First-principles data

compound; symmetry; method; result
monoclinic CsAlP2Se2S5; C2, monoclinic; r2SCAN+rVV10; "electron DOS effective mass 2.6 m_0; electron effective density of states (Nc) at 300 K 1e+20 per cm³; energy separation between the two lowest conduction bands 0.42 eV; effective hole mass 0.98 m_0; hole DOS mass m_dh 2.0 m_0; valence band effective density of states N_v at 300 K 7e+19 per cm³"
monoclinic Mg2CrWO6; P2_1/c, monoclinic; r2SCAN+U; "electron DOS effective mass 0.70 m_0; electron effective density of states (Nc) at 300 K 1.5e+19 per cm³; spacing of the two lowest conduction bands in the spin channel of the CBM 0.45 eV; E_CBM(opposite spin) − E_CBM 0.59 eV; effective hole mass 2.3 m_0; hole DOS mass m_dh 1.5 m_0"
tetragonal FrTcO4; I4_1/amd, tetragonal; r²SCAN; "electron DOS effective mass 3.2 m_0; electron effective density of states (Nc) at 300 K 1.4e+20 per cm³; energy separation between the two lowest conduction bands 0.00 eV; effective hole mass 7.5 m_0; hole DOS mass m_dh 12 m_0; valence band effective density of states N_v at 300 K 1.1e+21 per cm³"
monoclinic Na3LiZnFeO6; C2, monoclinic; r2SCAN+U; "electron DOS effective mass 21 m_0; electron effective density of states (Nc) at 300 K 2.3e+21 per cm³; spacing of the two lowest conduction bands in the spin channel of the CBM 0.93 eV; effective hole mass 17 m_0; hole DOS mass m_dh 18 m_0; valence band effective density of states N_v at 300 K 1.9e+21 per cm³"
LiBaNpO5; C2/c; r²SCAN; "electron DOS effective mass 41 m_0; electron effective density of states (Nc) at 300 K 6.6e+21 per cm³; energy separation between the two lowest conduction bands 0.00 eV; effective hole mass 2.1 m_0; hole DOS mass m_dh 2.5 m_0; valence band effective density of states N_v at 300 K 9.7e+19 per cm³"
orthorhombic GdScS3; Pnma, orthorhombic; r²SCAN; "electron DOS effective mass 3.7 m_0; electron effective density of states (Nc) at 300 K 1.8e+20 per cm³; spacing of the two lowest conduction bands in the spin channel of the CBM 0.00 eV; effective hole mass 0.63 m_0; hole DOS mass m_dh 0.81 m_0; valence band effective density of states N_v at 300 K 1.8e+19 per cm³"
Ge7Si25; P1; r²SCAN; "electron DOS effective mass 0.88 m_0; electron effective density of states (Nc) at 300 K 2.1e+19 per cm³; energy separation between the two lowest conduction bands 0.04 eV; effective hole mass 0.30 m_0; hole DOS mass m_dh 0.93 m_0; valence band effective density of states N_v at 300 K 2.3e+19 per cm³"
triclinic NiRhSe6; P-1, triclinic; r²SCAN; "electron DOS effective mass 2.9 m_0; electron effective density of states (Nc) at 300 K 1.2e+20 per cm³; spacing of the two lowest conduction bands in the spin channel of the CBM 0.40 eV; effective hole mass 2.8 m_0; hole DOS mass m_dh 4.0 m_0; valence band effective density of states N_v at 300 K 2e+20 per cm³"
CuInSiS4; I-4; r²SCAN; "electron DOS effective mass 0.31 m_0; electron effective density of states (Nc) at 300 K 4.3e+18 per cm³; energy separation between the two lowest conduction bands 1.11 eV; effective hole mass 1.9 m_0; hole DOS mass m_dh 4.2 m_0; valence band effective density of states N_v at 300 K 2.1e+20 per cm³"
monoclinic C12H22BN; P2_1, monoclinic; r2SCAN+rVV10; "electron DOS effective mass 4.0 m_0; electron effective density of states (Nc) at 300 K 2e+20 per cm³; energy separation between the two lowest conduction bands 0.02 eV; effective hole mass 4.7 m_0; hole DOS mass m_dh 8.2 m_0; valence band effective density of states N_v at 300 K 5.9e+20 per cm³"
orthorhombic CrMoO4; Cmmm, orthorhombic; r2SCAN+U; "electron DOS effective mass 1.2 m_0; electron effective density of states (Nc) at 300 K 3.3e+19 per cm³; spacing of the two lowest conduction bands in the spin channel of the CBM 1.92 eV; E_CBM(opposite spin) − E_CBM 1.23 eV; effective hole mass 2.0 m_0; hole DOS mass m_dh 1.3 m_0"
monoclinic MgGa4O7; C2/c, monoclinic; r²SCAN; "electron DOS effective mass 0.33 m_0; electron effective density of states (Nc) at 300 K 4.8e+18 per cm³; energy separation between the two lowest conduction bands 3.15 eV; effective hole mass 4.3 m_0; hole DOS mass m_dh 4.0 m_0; valence band effective density of states N_v at 300 K 2e+20 per cm³"
tetragonal CsKMg2P2; P4mm, tetragonal; r2SCAN+rVV10; "electron DOS effective mass 0.31 m_0; electron effective density of states (Nc) at 300 K 4.4e+18 per cm³; energy separation between the two lowest conduction bands 0.01 eV; effective hole mass 0.95 m_0; hole DOS mass m_dh 2.4 m_0; valence band effective density of states N_v at 300 K 9.1e+19 per cm³"
monoclinic BiNbO4; C2/c, monoclinic; r²SCAN; "electron DOS effective mass 3.1 m_0; electron effective density of states (Nc) at 300 K 1.4e+20 per cm³; energy separation between the two lowest conduction bands 0.39 eV; effective hole mass 0.89 m_0; hole DOS mass m_dh 2.0 m_0; valence band effective density of states N_v at 300 K 7.2e+19 per cm³"
tetragonal AgFeBr4; P-42c, tetragonal; r2SCAN+U+rVV10; "electron DOS effective mass 20 m_0; electron effective density of states (Nc) at 300 K 2.3e+21 per cm³; spacing of the two lowest conduction bands in the spin channel of the CBM 0.00 eV; effective hole mass 3.5 m_0; hole DOS mass m_dh 3.4 m_0; valence band effective density of states N_v at 300 K 1.6e+20 per cm³"
monoclinic KLiYF5; P2_1/c, monoclinic; r²SCAN; "electron DOS effective mass 0.67 m_0; electron effective density of states (Nc) at 300 K 1.4e+19 per cm³; energy separation between the two lowest conduction bands 0.02 eV; effective hole mass 6.0 m_0; hole DOS mass m_dh 19 m_0; valence band effective density of states N_v at 300 K 2.1e+21 per cm³"
3R-Lu2CCl2; -; r2SCAN+rVV10; "electron DOS effective mass 2.8 m_0; electron effective density of states (Nc) at 300 K 1.2e+20 per cm³; energy separation between the two lowest conduction bands 3.44 eV; effective hole mass 2.4 m_0; hole DOS mass m_dh 4.8 m_0; valence band effective density of states N_v at 300 K 2.7e+20 per cm³"
monoclinic Cs2PaI4Br2; C2/m, monoclinic; r2SCAN+rVV10; "electron DOS effective mass 13 m_0; electron effective density of states (Nc) at 300 K 1.2e+21 per cm³; spacing of the two lowest conduction bands in the spin channel of the CBM 0.00 eV; hole DOS mass m_dh 21 m_0; valence band effective density of states N_v at 300 K 2.5e+21 per cm³; energy offset ΔE to the next same-spin valence band 1.63 eV"
monoclinic CeH2Cl6; C2/c, monoclinic; r2SCAN+rVV10; "electron DOS effective mass 46 m_0; electron effective density of states (Nc) at 300 K 7.9e+21 per cm³; energy separation between the two lowest conduction bands 0.00 eV; effective hole mass 8.4 m_0; hole DOS mass m_dh 9.7 m_0; valence band effective density of states N_v at 300 K 7.6e+20 per cm³"
monoclinic Rb4Sb2S5; Cm, monoclinic; r2SCAN+rVV10; "electron DOS effective mass 2.0 m_0; electron effective density of states (Nc) at 300 K 6.9e+19 per cm³; energy separation between the two lowest conduction bands 0.35 eV; effective hole mass 1.7 m_0; hole DOS mass m_dh 1.7 m_0; valence band effective density of states N_v at 300 K 5.5e+19 per cm³"
triclinic C5H7N5O6; P-1, triclinic; r2SCAN+rVV10; "electron DOS effective mass 2.0 m_0; electron effective density of states (Nc) at 300 K 7e+19 per cm³; energy separation between the two lowest conduction bands 0.23 eV; effective hole mass 6.7 m_0; hole DOS mass m_dh 6.4 m_0; valence band effective density of states N_v at 300 K 4.1e+20 per cm³"
BaAgAuSiTe4; C2; r2SCAN+rVV10; "electron DOS effective mass 0.68 m_0; electron effective density of states (Nc) at 300 K 1.4e+19 per cm³; energy separation between the two lowest conduction bands 1.44 eV; effective hole mass 0.52 m_0; hole DOS mass m_dh 0.95 m_0; valence band effective density of states N_v at 300 K 2.3e+19 per cm³"
tetragonal Y2Ti2O5S2; I4/mmm, tetragonal; r²SCAN; "electron DOS effective mass 2.1 m_0; electron effective density of states (Nc) at 300 K 7.7e+19 per cm³; energy separation between the two lowest conduction bands 0.02 eV; effective hole mass 0.84 m_0; hole DOS mass m_dh 2.6 m_0; valence band effective density of states N_v at 300 K 1e+20 per cm³"
Na2Mg2BiAs; P4mm; r2SCAN+rVV10; "electron DOS effective mass 0.14 m_0; electron effective density of states (Nc) at 300 K 1.3e+18 per cm³; energy separation between the two lowest conduction bands 0.83 eV; effective hole mass 0.43 m_0; hole DOS mass m_dh 3.6 m_0; valence band effective density of states N_v at 300 K 1.7e+20 per cm³"